{"formula": "monoclinic HfO2", "sg": "P21/c", "case": "F on O's site next to S on O's site, in its lowest form at each charge", "xc": "hybrid DFT (HSE06)", "remark": "not checked against measurements", "change in formation energy at a hydrostatic volume change of -1.5% (charge +1, Fermi level at the valence band top) [meV]": 66, "change in formation energy at a hydrostatic volume change of +1.5% (charge +1, Fermi level at the valence band top) [meV]": -104, "change in formation energy at -2% biaxial strain in the (001) plane (charge +1, Fermi level at the valence band top) [meV]": 524, "change in formation energy at +2% biaxial strain in the (001) plane (charge +1, Fermi level at the valence band top) [meV]": -529, "change in formation energy at -1% strain under uniaxial stress along [100] (charge +1, Fermi level at the valence band top) [meV]": -11, "change in formation energy at +1% strain under uniaxial stress along [100] (charge +1, Fermi level at the valence band top) [meV]": -1}
{"formula": "ordered Hf0.5Zr0.5O2", "sg": "No. 7", "case": "aluminum-tungsten pair (Al_Hf–W_Hf), ordered alloy, lowest-energy configuration for each charge state", "xc": "hybrid DFT (HSE06)", "remark": "not checked against measurements", "change in formation energy at a hydrostatic volume change of -1.5% (charge +1, Fermi level at the valence band top) [meV]": -165, "change in formation energy at a hydrostatic volume change of +1.5% (charge +1, Fermi level at the valence band top) [meV]": 122, "change in formation energy at -2% biaxial strain in the (001) plane (charge +1, Fermi level at the valence band top) [meV]": -300, "change in formation energy at -1% strain under uniaxial stress along [100] (charge +1, Fermi level at the valence band top) [meV]": 37, "change in formation energy at +1% strain under uniaxial stress along [100] (charge +1, Fermi level at the valence band top) [meV]": -68}
{"formula": "wurtzite gallium(III) nitride", "case": "indium-beryllium pair (In_Ga–Be_i), energetically preferred configuration in each charge state", "xc": "hybrid DFT (HSE06)", "remark": "not checked against measurements", "change in formation energy at a hydrostatic volume change of -1.5% (charge +2, Fermi level at the valence band top) [meV]": 262, "change in formation energy at a hydrostatic volume change of +1.5% (charge +2, Fermi level at the valence band top) [meV]": -254, "change in formation energy at -2% biaxial strain in the (001) plane (charge +2, Fermi level at the valence band top) [meV]": 566, "change in formation energy at +2% biaxial strain in the (001) plane (charge +2, Fermi level at the valence band top) [meV]": -265, "change in formation energy at -1% strain under uniaxial stress along [100] in the most favourable orientation (charge +2, Fermi level at the valence band top) [meV]": 159, "change in formation energy at +1% strain under uniaxial stress along [100] in the most favourable orientation (charge +2, Fermi level at the valence band top) [meV]": -25}
{"formula": "wurtzite zinc(II) oxide", "case": "sulfur-vacancy pair (S_O–Vac_Zn), energetically preferred configuration in each charge state", "xc": "hybrid DFT (HSE06)", "remark": "not checked against measurements", "change in formation energy at a hydrostatic volume change of -1.5% (charge +1, Fermi level at the valence band top) [meV]": 116, "change in formation energy at a hydrostatic volume change of +1.5% (charge +1, Fermi level at the valence band top) [meV]": -143, "change in formation energy at -2% biaxial strain in the (001) plane (charge +1, Fermi level at the valence band top) [meV]": 171, "change in formation energy at +2% biaxial strain in the (001) plane (charge +1, Fermi level at the valence band top) [meV]": -282, "change in formation energy at -1% strain under uniaxial stress along [100] in the most favourable orientation (charge +1, Fermi level at the valence band top) [meV]": 14, "change in formation energy at +1% strain under uniaxial stress along [100] in the most favourable orientation (charge +1, Fermi level at the valence band top) [meV]": -43}
{"formula": "alpha-quartz SiO2", "sg": "P3221", "case": "As on Si's site next to Ga on Si's site, in its lowest form at each charge", "xc": "hybrid DFT (HSE06)", "remark": "not checked against measurements", "change in formation energy at a hydrostatic volume change of -1.5% (charge 0) [meV]": 13, "change in formation energy at a hydrostatic volume change of +1.5% (charge 0) [meV]": -9, "change in formation energy at -2% biaxial strain in the (001) plane (charge 0) [meV]": 26, "change in formation energy at +2% biaxial strain in the (001) plane (charge 0) [meV]": -15, "change in formation energy at -1% strain under uniaxial stress along [100] in the most favourable orientation (charge 0) [meV]": -15, "change in formation energy at +1% strain under uniaxial stress along [100] in the most favourable orientation (charge 0) [meV]": -21}
{"formula": "tetragonal rutile stannic oxide", "case": "osmium-for-tin substitution, energetically preferred configuration in each charge state", "xc": "hybrid DFT (HSE06)", "remark": "not checked against measurements", "change in formation energy at a hydrostatic volume change of -1.5% (charge +2, Fermi level at the valence band top) [meV]": -98, "change in formation energy at a hydrostatic volume change of +1.5% (charge +2, Fermi level at the valence band top) [meV]": 89, "change in formation energy at -2% biaxial strain in the (001) plane (charge +2, Fermi level at the valence band top) [meV]": -310, "change in formation energy at +2% biaxial strain in the (001) plane (charge +2, Fermi level at the valence band top) [meV]": 237, "change in formation energy at -1% strain under uniaxial stress along [100] (charge +2, Fermi level at the valence band top) [meV]": -34, "change in formation energy at +1% strain under uniaxial stress along [100] (charge +2, Fermi level at the valence band top) [meV]": 24}
{"formula": "diamond cubic elemental silicon", "sg": "No. 227", "case": "sulfur-hydrogen pair (S_Si–H_i), energetically preferred configuration in each charge state", "xc": "hybrid DFT (HSE06)", "change in formation energy at a hydrostatic volume change of -1.5% (charge 0) [meV]": 34, "change in formation energy at a hydrostatic volume change of +1.5% (charge 0) [meV]": -39, "change in formation energy at -1% strain under uniaxial stress along [110] in the most favourable orientation (charge 0) [meV]": -12}
{"formula": "w-aluminium nitride", "case": "silicon-yttrium pair (Si_Al–Y_Al), energetically preferred configuration in each charge state", "xc": "hybrid DFT (HSE06)", "remark": "not checked against measurements", "change in formation energy at a hydrostatic volume change of -1.5% (charge 0) [meV]": 213, "change in formation energy at a hydrostatic volume change of +1.5% (charge 0) [meV]": -208, "change in formation energy at -2% biaxial strain in the (001) plane (charge 0) [meV]": 422, "change in formation energy at -1% strain under uniaxial stress along [100] in the most favourable orientation (charge 0) [meV]": 49, "change in formation energy at +1% strain under uniaxial stress along [100] in the most favourable orientation (charge 0) [meV]": -102}
{"formula": "zinc-blende indium(III) phosphide", "sg": "No. 216", "case": "carbon-selenium pair (C_P–Se_P), energetically preferred configuration in each charge state", "xc": "hybrid DFT (HSE06)", "change in formation energy at a hydrostatic volume change of -1.5% (charge 0) [meV]": -99, "change in formation energy at a hydrostatic volume change of +1.5% (charge 0) [meV]": 94, "change in formation energy at -2% biaxial strain in the (001) plane in the most favourable orientation (charge 0) [meV]": -132, "change in formation energy at +2% biaxial strain in the (001) plane in the most favourable orientation (charge 0) [meV]": 102, "change in formation energy at -1% strain under uniaxial stress along [110] in the most favourable orientation (charge 0) [meV]": -33, "change in formation energy at +1% strain under uniaxial stress along [110] in the most favourable orientation (charge 0) [meV]": 21}
{"formula": "4H-carborundum", "case": "niobium-for-silicon substitution, energetically preferred configuration in each charge state", "xc": "hybrid DFT (HSE06)", "remark": "not checked against measurements", "change in formation energy at a hydrostatic volume change of -1.5% (charge 0) [meV]": 185, "change in formation energy at a hydrostatic volume change of +1.5% (charge 0) [meV]": -180, "change in formation energy at -2% biaxial strain in the (001) plane (charge 0) [meV]": 557, "change in formation energy at +2% biaxial strain in the (001) plane (charge 0) [meV]": -562, "change in formation energy at -1% strain under uniaxial stress along [100] in the most favourable orientation (charge 0) [meV]": 85, "change in formation energy at +1% strain under uniaxial stress along [100] in the most favourable orientation (charge 0) [meV]": -133}
{"formula": "hafnon (hafnium orthosilicate)", "case": "aluminum-aluminum pair (Al_Si–Al_Si), energetically preferred configuration in each charge state", "xc": "hybrid DFT (HSE06)", "remark": "the pair may not be bound; not checked against measurements", "change in formation energy at a hydrostatic volume change of -1.5% (charge -2, Fermi level at the valence band top) [meV]": 237, "change in formation energy at a hydrostatic volume change of +1.5% (charge -2, Fermi level at the valence band top) [meV]": -239, "change in formation energy at -2% biaxial strain in the (001) plane (charge -2, Fermi level at the valence band top) [meV]": 188, "change in formation energy at +2% biaxial strain in the (001) plane (charge -2, Fermi level at the valence band top) [meV]": -175, "change in formation energy at -1% strain under uniaxial stress along [100] in the most favourable orientation (charge -2, Fermi level at the valence band top) [meV]": 39, "change in formation energy at +1% strain under uniaxial stress along [100] in the most favourable orientation (charge -2, Fermi level at the valence band top) [meV]": -43}
{"formula": "alpha-aluminium oxide", "case": "hafnium-zinc pair (Hf_Al–Zn_Al), energetically preferred configuration in each charge state", "xc": "hybrid DFT (HSE06)", "remark": "the supercell may bias an open shell's anisotropy; not checked against measurements", "change in formation energy at a hydrostatic volume change of -1.5% (charge -1, Fermi level at the valence band top) [meV]": 427, "change in formation energy at a hydrostatic volume change of +1.5% (charge -1, Fermi level at the valence band top) [meV]": -417, "change in formation energy at -2% biaxial strain in the (001) plane (charge -1, Fermi level at the valence band top) [meV]": 875, "change in formation energy at +2% biaxial strain in the (001) plane (charge -1, Fermi level at the valence band top) [meV]": -1109, "change in formation energy at -1% strain under uniaxial stress along [100] in the most favourable orientation (charge -1, Fermi level at the valence band top) [meV]": 127, "change in formation energy at +1% strain under uniaxial stress along [100] in the most favourable orientation (charge -1, Fermi level at the valence band top) [meV]": -227}